Computed values

| Formula | Symmetry | Case | Functional | Result |
|---|---|---|---|---|
| PtPd2NiSi4 | Pm | +2% biaxial strain in the (010) plane, other dimensions held | GGA-PBEsol | density of electronic states g(E) within roughly 0.2 eV on either side of the Fermi level 0.292 states/eV per atom; strain energy 13.14 meV per atom; mean in-plane stress σ∥ (positive = tensile) 7.189 GPa |
| Fe5Co | P-3m1 | - | r²SCAN | density of electronic states g(E) within roughly 0.2 eV on either side of the Fermi level 0.766 states/eV per atom; spin polarisation near the Fermi level -65.74 %; maximum atom-resolved spin moment 2.747 μB |